Task: estimate the GGA-PBEsol result for PtCo$_{5}$ in No. 189.
Answer: elastic modulus C$_{11}$ 401.4 GPa, elastic modulus C$_{12}$ 196.1 GPa, elastic modulus C$_{13}$ 146.8 GPa, elastic modulus C$_{33}$ 454.1 GPa, elastic modulus C$_{44}$ 108.6 GPa and polycrystalline Poisson's ratio ν (Hill average) 0.301

Task: estimate the SevenNet-0 (machine-learned potential) result for PdCu$_{2}$Te$_{6}$ in No. 162.
Answer: elastic modulus C$_{11}$ 9.85 GPa, elastic modulus C$_{12}$ 132.3 GPa, elastic modulus C$_{13}$ 55.49 GPa, elastic modulus C$_{33}$ 80.82 GPa and elastic modulus C$_{44}$ -89.34 GPa

Task: estimate the SevenNet-l3i5 (machine-learned potential) result for CdZn$_{3}$GeO$_{6}$ in No. 160.
Answer: elastic modulus C$_{11}$ -1.13 GPa, elastic modulus C$_{12}$ 273.6 GPa, elastic modulus C$_{13}$ 110.6 GPa, elastic modulus C$_{33}$ 232.7 GPa and elastic modulus C$_{44}$ 25.53 GPa

Task: estimate the PET-OMAD-S (machine-learned potential) result for ScPt$_{2}$Al in No. 225.
Answer: elastic modulus C$_{11}$ 157.1 GPa, elastic modulus C$_{12}$ 163.1 GPa and elastic modulus C$_{44}$ 29.89 GPa

Q: What does r²SCAN give for TiAuNiGa in No. 216 (lattice parameters set to TiPdNiGa values) (remark: doubtful: differences from other cells or methods may come from unequal k-meshes, smearings or other settings)?
A: The elastic modulus C$_{11}$ is 203.8 GPa, the elastic modulus C$_{12}$ is 219.9 GPa and the elastic modulus C$_{44}$ is 73.14 GPa.

Task: estimate the GFN1-xTB (tight binding) result for W in Fm-3m (remark: doubtful: the cell is unstable against strain in DFT).
Answer: elastic modulus C$_{11}$ 282.6 GPa, elastic modulus C$_{12}$ 287.0 GPa and elastic modulus C$_{44}$ 77.70 GPa

Task: estimate the SevenNet-0 (machine-learned potential) result for WZnAl$_{2}$ in No. 119.
Answer: elastic modulus C$_{11}$ 167.4 GPa, elastic modulus C$_{12}$ 192.3 GPa, elastic modulus C$_{13}$ 149.8 GPa, elastic modulus C$_{33}$ 265.6 GPa and elastic modulus C$_{44}$ 50.15 GPa

Task: estimate the SevenNet-0 (machine-learned potential) result for CeAg3Sb2 in P-3m1.
Answer: elastic modulus C$_{11}$ 105.1 GPa, elastic modulus C$_{12}$ 59.52 GPa, elastic modulus C$_{13}$ 49.17 GPa, elastic modulus C$_{33}$ 76.97 GPa and elastic modulus C$_{44}$ 9.78 GPa

Task: estimate the PET-OMAD-S (machine-learned potential) result for Li$_{2}$Se (dilithium selenide) in No. 224 (remark: doubtful: the cell is unstable against strain in DFT).
Answer: elastic modulus C$_{11}$ 14.64 GPa, elastic modulus C$_{12}$ 40.17 GPa and elastic modulus C$_{44}$ -12.65 GPa

Q: What does GGA-PBEsol give for Mn$_{3}$Ga in No. 221 (remark: doubtful: the cell is unstable against strain in DFT)?
A: The elastic modulus C$_{11}$ is 182.5 GPa, the elastic modulus C$_{12}$ is 209.4 GPa and the elastic modulus C$_{44}$ is 127.0 GPa.

Task: estimate the SevenNet-0 (machine-learned potential) result for TiAg$_{2}$Al in No. 225 (lattice parameters set to TiCu$_{2}$Al values).
Answer: elastic modulus C$_{11}$ 226.4 GPa, elastic modulus C$_{12}$ 266.1 GPa and elastic modulus C$_{44}$ 55.49 GPa

Q: What does MACE-MPA-0 (machine-learned potential) give for SrSnF6 in R-3m (remark: doubtful: the cell is unstable against strain in DFT)?
A: The elastic modulus C$_{11}$ is 35.16 GPa, the elastic modulus C$_{12}$ is 72.03 GPa, the elastic modulus C$_{13}$ is 29.34 GPa, the elastic modulus C$_{33}$ is 100.9 GPa and the elastic modulus C$_{44}$ is 9.93 GPa.

Q: What does MACE-MPA-0 (machine-learned potential) give for CsCuBr3 in I4/mmm?
A: The elastic modulus C$_{11}$ is 22.26 GPa, the elastic modulus C$_{12}$ is 10.04 GPa, the elastic modulus C$_{13}$ is 4.68 GPa, the elastic modulus C$_{33}$ is 20.94 GPa and the elastic modulus C$_{44}$ is 6.41 GPa.

Task: estimate the SevenNet-l3i5 (machine-learned potential) result for CsCl-type uranium monoantimonide.
Answer: elastic modulus C$_{11}$ 78.16 GPa, elastic modulus C$_{12}$ 90.52 GPa and elastic modulus C$_{44}$ 34.19 GPa

Task: estimate the SevenNet-0 (machine-learned potential) result for MgTiO$_{3}$ (magnesium titanium trioxide) in No. 99 (remark: doubtful: the cell is unstable against strain in DFT).
Answer: elastic modulus C$_{11}$ 157.2 GPa, elastic modulus C$_{12}$ 26.56 GPa, elastic modulus C$_{13}$ 28.28 GPa, elastic modulus C$_{33}$ 59.45 GPa and elastic modulus C$_{44}$ -546.5 GPa

Task: estimate the SevenNet-l3i5 (machine-learned potential) result for Fe$_{3}$Co$_{4}$Sn$_{2}$ in No. 164.
Answer: elastic modulus C$_{11}$ 244.6 GPa, elastic modulus C$_{12}$ 149.5 GPa, elastic modulus C$_{13}$ 115.6 GPa, elastic modulus C$_{33}$ 249.1 GPa and elastic modulus C$_{44}$ 27.47 GPa

Task: estimate the MACE-MPA-0 (machine-learned potential) result for Ni$_{7}$AuIn$_{4}$ in No. 187.
Answer: elastic modulus C$_{11}$ 125.1 GPa, elastic modulus C$_{12}$ 225.7 GPa, elastic modulus C$_{13}$ 50.90 GPa, elastic modulus C$_{33}$ 237.8 GPa and elastic modulus C$_{44}$ 10.81 GPa

Task: estimate the HSE result for TiGe2 in I4/mmm (remark: doubtful: the cell is unstable against strain in DFT).
Answer: elastic modulus C$_{11}$ 29.22 GPa, elastic modulus C$_{12}$ 224.3 GPa, elastic modulus C$_{13}$ 98.27 GPa, elastic modulus C$_{33}$ 198.6 GPa and elastic modulus C$_{44}$ 110.4 GPa

Q: What does MACE-MPA-0 (machine-learned potential) give for Lu$_{2}$PBi in No. 129 (remark: doubtful: the cell is unstable against strain in DFT)?
A: The elastic modulus C$_{11}$ is -77.15 GPa, the elastic modulus C$_{12}$ is 178.8 GPa, the elastic modulus C$_{13}$ is 22.52 GPa, the elastic modulus C$_{33}$ is 107.0 GPa and the elastic modulus C$_{44}$ is 12.56 GPa.

Task: estimate the r²SCAN result for Ta$_{4}$PdCu in No. 123 (remark: doubtful: the cell is unstable against strain in DFT).
Answer: elastic modulus C$_{11}$ 296.9 GPa, elastic modulus C$_{12}$ 169.0 GPa, elastic modulus C$_{13}$ 144.9 GPa, elastic modulus C$_{33}$ 310.4 GPa and elastic modulus C$_{44}$ 64.35 GPa

Task: estimate the SevenNet-l3i5 (machine-learned potential) result for NaScO$_{2}$ in No. 166 (remark: doubtful: the cell is unstable against strain in DFT).
Answer: elastic modulus C$_{11}$ 192.3 GPa, elastic modulus C$_{12}$ 59.49 GPa, elastic modulus C$_{13}$ 22.20 GPa, elastic modulus C$_{33}$ 252.9 GPa and elastic modulus C$_{44}$ -25.21 GPa

Q: What does PET-MAD-S 1.6 (machine-learned potential) give for PbCdSe$_{2}$ in No. 122 (remark: doubtful: the cell is unstable against strain in DFT)?
A: The elastic modulus C$_{11}$ is 49.75 GPa, the elastic modulus C$_{12}$ is 38.90 GPa, the elastic modulus C$_{13}$ is 36.65 GPa, the elastic modulus C$_{33}$ is 34.71 GPa and the elastic modulus C$_{44}$ is -1.61 GPa.

Task: estimate the SevenNet-l3i5 (machine-learned potential) result for Sr2MgRhO6 in R-3.
Answer: elastic modulus C$_{11}$ 142.6 GPa, elastic modulus C$_{12}$ 147.6 GPa, elastic modulus C$_{13}$ 89.31 GPa, elastic modulus C$_{33}$ 192.0 GPa and elastic modulus C$_{44}$ 39.11 GPa

Q: What does GFN1-xTB (tight binding) give for PtRu$_{8}$ in No. 139?
A: The elastic modulus C$_{11}$ is 170.3 GPa, the elastic modulus C$_{12}$ is 221.1 GPa, the elastic modulus C$_{13}$ is 120.3 GPa, the elastic modulus C$_{33}$ is 304.6 GPa and the elastic modulus C$_{44}$ is 150.6 GPa.